Simulation summary

MgZnBrCl3, sheet by DFT-PBEsol => ΔE_mix vs. isostructural 2D MgZnBr₄ and 2D MgZnCl₄ -2.108 meV per atom